Calculated properties

Compound & Case & Method & Remark & Result \\
\hline
atomic Al adsorbed on Al/Rh-terminated RhAl(110) precovered with 4.0 Cl per nm² & slab area 1.01 × 10⁻¹⁴ cm² per cell & optB88-vdW//rev-vdW-DF2 & the same calculation in rev-vdW-DF2 missed its lab check on clean surfaces; the layer rearranges into a higher form than its reference, and a lower one may exist; an adsorbed state may be short-lived & formation energy (against Al(s)) -0.30 eV; change in adsorption energy from the clean surface (positive if weaker) 0.34 eV \\
cyclo[CCH$_{2}$CHCHCHCHCH$_{2}$CH] on the Al/Cu-terminated θ-CuAl$_{2}$(101) surface & - & RPBE//rev-vdW-DF2 & the same calculation in rev-vdW-DF2 missed its lab check; the surface itself rearranges & formation energy (against CH4(g) and H2(g)) 11.09 eV \\
atomic H adsorbed on Ir(211) precovered with 1.6 hfac per nm² & 1.82 nm² cell, hfac: hexafluoroacetylacetonate & RPBE//rev-vdW-DF2 & the same calculation in rev-vdW-DF2 missed its lab check on clean surfaces & formation energy (against H2(g)) -0.60 eV \\
N-doped amorphous Ga-Zn-O (one N_O, Ga:Zn = 2:1) & for E$_{F}$ at the conduction band minimum and ½N$_{2}$ and ½O$_{2}$ reservoirs, at the oxygen site formerly bound to gallium at 1.80 and 1.84 Å and zinc at 2.13 Å & HISS & a learned potential made the glass; not checked against measurements, and a related check on crystals missed; a single hole may be bound too weakly; one site in one model; includes a lasting rearrangement of the glass & formation energy (charge 0) 4.33 eV \\
OH coadsorbed with acac on Mo(110) (acac preadsorbed at 2.3 nm⁻²) & 1.75 nm² cell, acac: acetylacetonate & r2SCAN+rVV10//rev-vdW-DF2 & the same calculation in rev-vdW-DF2 missed its lab check on clean surfaces; the layer rearranges into a lower form than its reference & formation energy (against H2O(g) and H2(g)) -1.36 eV \\
SiH3SiH2SiH2 adsorbed on Si-terminated MnP-type RhSi(011) (axes b < a < c) precovered with 4.4 PF3 per nm² & slab area 1.58 × 10⁻¹⁴ cm² per cell & r2SCAN+rVV10//rev-vdW-DF2 & the same calculation in rev-vdW-DF2 missed its lab check on clean surfaces & formation energy (against SiH4(g) and H2(g)) -0.53 eV; change in adsorption energy from the clean surface (positive if weaker) 1.49 eV \\
SiH2I adsorbed on Si-terminated IrSi(011) (axes b < a < c) precovered with 7.6 Si per nm² & 1.57 nm² cell & RPBE//rev-vdW-DF2 & the same calculation in rev-vdW-DF2 missed its lab check on clean surfaces & formation energy (against SiH4(g), HI(g) and H2(g)) -0.87 eV \\
Hf(NH)Br$_{3}$(ads) on HfN(100) with Hf/N termination & - & r2SCAN+rVV10//rev-vdW-DF2 & the same calculation in rev-vdW-DF2 missed its lab check & formation energy (against Hf(s), HBr(g), NH3(g) and H2(g)) -10.12 eV \\
SiHI$_{2}$/N(CH$_{3}$)$_{2}$-covered tetragonal WSi$_{2}$(112) (Si-terminated, 4.0 N(CH$_{3}$)$_{2}$/nm²) & slab area 1.24 × 10⁻¹⁴ cm² per cell & rev-vdW-DF2 & this method missed its lab check on clean surfaces & formation energy (against HI(g), SiH4(g) and H2(g)) -1.64 eV \\
Cl on O's site in amorphous InGaZnO4 (cooled at 270 K/ps) & at an O site originally bonded to Ga at 1.84 Å, Zn at 2.05 Å, In at 2.14 Å, Zn at 2.18 Å, Fermi level at the conduction band minimum, against ½Cl2 and ½O2 & HISS & a learned potential made the glass; not checked against measurements; one site in one model; includes a lasting rearrangement of the glass & formation energy (charge +1) 2.72 eV \\
atomic H adsorbed on Ru/Si-terminated CsCl-type RuSi(110) precovered with 2.1 tmm per nm² & 0.97 nm² cell, tmm: trimethylenemethane & RPBE//rev-vdW-DF2 & the same calculation in rev-vdW-DF2 missed its lab check on clean surfaces & formation energy (against H2(g)) -0.16 eV; change in adsorption energy from the clean surface (positive if weaker) -0.07 eV \\
interstitial O near the interface of amorphous La2O3 on amorphous SiO2 & 4.8 Å into the amorphous SiO2 from interface 2, bonded to 1 O + 1 Si at charge 0, bonded to 2 Si at charge -2, Fermi level at the VBM of amorphous La2O3, against O2 molecules & HISS & one site in one model; not checked against measurements & formation energy (charge 0) 1.47 eV; formation energy (charge -1) 3.57 eV \\
Ga-on-Al substitutional defect near the amorphous Al$_{2}$O$_{3}$/amorphous In$_{3}$GaZn$_{2}$O$_{8}$ heterointerface & 5.1 Å into the amorphous Al2O3 from interface 1, at a site bonded to 5 O, Fermi level at the VBM of amorphous In3GaZn2O8, against α-Ga and fcc Al & HISS & one site in one model; a hybrid's energy for a metal is a doubtful reference; not checked against measurements & formation energy (charge 0) 3.18 eV \\
an O vacancy in amorphous In-Hf-Zn oxide (In:Hf:Zn = 3:1:2) & mean over sites, Fermi level at the conduction band minimum, against ½O2 & HSE06 & a learned potential made the glass; not checked against measurements; some of its traps are shallow in r2SCAN, and may ionise in a larger cell; at some sites another trap is over 1 eV lower & formation energy (charge 0) 3.73 eV \\
CH$_{3}$NHC(ads) on CoSi$_{2}$(110) with Co/Si termination & - & optB88-vdW//rev-vdW-DF2 & the same calculation in rev-vdW-DF2 missed its lab check & formation energy (against CH4(g), NH3(g) and H2(g)) 2.12 eV \\
interstitial C near the SiO$_{2}$/4H-SiC interfaces on both polar faces (model 3) & 0.6 Å into the amorphous SiO2 from interface 2, the C face, (000-1), of 4H-SiC against SiO2, bonded to 1 C + 1 O at charge +2, bonded to 1 C + 1 H + 2 Si at charge -2, Fermi level at the VBM of 4H-SiC, against graphite & HISS & one site in one model; includes a wider rearrangement of the stack; not checked against measurements & formation energy (charge 0) 3.03 eV \\
CHOH on Cp-precovered Ru(0001) (1.3 Cp/nm²) & slab area 1.59 × 10⁻¹⁴ cm² per cell & r2SCAN+rVV10//rev-vdW-DF2 & the same calculation in rev-vdW-DF2 missed its lab check on clean surfaces; an adsorbed state may be short-lived & formation energy (against CH4(g), H2O(g) and H2(g)) 1.21 eV \\
SiH$_{2}$OCH(CH$_{3}$)$_{2}$(ads) on Ti$_{5}$Si$_{3}$(0001) with Si/Ti termination & - & RPBE//rev-vdW-DF2 & the same calculation in rev-vdW-DF2 missed its lab check; the program warned about an electronic state & formation energy (against CH4(g), H2O(g), SiH4(g) and H2(g)) 0.60 eV \\
S_O substitutional defect near the interface of amorphous HfO$_{2}$ on 1L WS$_{2}$ & 0.7 Å into the amorphous HfO2 from interface 1, at a site bonded to 2 Hf, Fermi level at the VBM of monolayer WS2, against orthorhombic S8 and O2 molecules & HISS & one site in one model; not checked against measurements & formation energy (charge +1) 2.39 eV; formation energy (charge 0) 2.76 eV \\
Mo(PF$_{3}$)$_{2}$ surface species on a Mo$_{5}$Si$_{3}$(110) slab with silicon termination & - & r2SCAN+rVV10//rev-vdW-DF2 & the same calculation in rev-vdW-DF2 missed its lab check & formation energy (against Mo(s), HF(g), PH3(g) and H2(g)) -4.84 eV \\
Mo_Si substitutional defect near the interface of amorphous SiO$_{2}$ on 1L MoS$_{2}$ & 5.3 Å into the amorphous SiO2 from interface 2, at a site bonded to 4 O, Fermi level at the VBM of monolayer MoS2, against bcc Mo and Si & r2SCAN+rVV10 & one site in one model; not checked against measurements & formation energy (charge +1) 4.65 eV; formation energy (charge 0) 5.18 eV \\
SiBr on the Si-terminated ZrSi$_{2}$(021) surface (axes c < a < b) & - & optB88-vdW//rev-vdW-DF2 & the same calculation in rev-vdW-DF2 missed its lab check & formation energy (against SiH4(g), HBr(g) and H2(g)) -1.66 eV \\
fluorine interstitial defect in amorphous In-Ga-Zn oxide of metal composition In:Ga:Zn = 2:3:1 & site where it relaxes to a fluoride ion in charge state -1, F coordinated to two In atoms at 2.12 and 2.17 Å, E$_{F}$ at the CBM, relative to ½F$_{2}$ & HISS & a learned potential made the glass; not checked against measurements; one site in one model; includes a lasting rearrangement of the glass & formation energy (charge -1) -3.19 eV \\
interstitial hydrogen near the interface between amorphous La$_{2}$O$_{3}$ and the underlying amorphous HfO$_{2}$ & 6.3 Å from interface 2 in a-La$_{2}$O$_{3}$, bonded to 1 O for q = +1 and to 4 La for q = -1, E$_{F}$ at the VBM of a-La$_{2}$O$_{3}$, relative to H$_{2}$ molecules & r²SCAN & one site in one model; the H stays a proton, with its electrons on the stack's own atoms; not checked against measurements & formation energy (charge 0) 0.89 eV \\